DFT results

MgBe<sub>4</sub>Te<sub>5</sub> [I-4, no. 82] by HSEsol -> volume 24 Å³ per atom
CdAl<sub>4</sub>As<sub>4</sub>S [R3m, no. 160], (11-20)-oriented surface by r2SCAN -> surface energy 0.8 J/m²
Ti<sub>3</sub>V<sub>2</sub>O<sub>9</sub> [C2/c, no. 15] by r²SCAN+U -> net magnetic moment 0.0 μB per atom
Fe<sub>3</sub>Pd<sub>2</sub> [P4/mmm, no. 123] by r2SCAN -> volume 13 Å³ per atom